When YBiO4 [P2/c] is calculated with r²SCAN, the rms displacement at 298 K (O, a) is 0.089 Å, the rms displacement at 298 K (O, b) is 0.083 Å and the rms displacement at 298 K (O, c) is 0.089 Å.
We ran r²SCAN on RhSbO4 [P21/c] and found that its rms displacement at 298 K (Rh, a) is 0.047 Å, its rms displacement at 298 K (Rh, b) is 0.050 Å, its rms displacement at 298 K (Rh, c) is 0.048 Å, its rms displacement at 298 K (Sb, a) is 0.049 Å, its rms displacement at 298 K (Sb, b) is 0.051 Å and its rms displacement at 298 K (Sb, c) is 0.049 Å.
We ran r²SCAN+U on Ba3Ta2VO9 [P-3m1] and found that its rms displacement at 298 K (O, c) is 0.079 Å and its rms displacement at 298 K (O, perpendicular to c) is 0.079 Å.
We ran r²SCAN+U on MgCoTeO6 [P-31c] and found that its rms displacement at 298 K (O, c) is 0.075 Å and its rms displacement at 298 K (O, perpendicular to c) is 0.070 Å.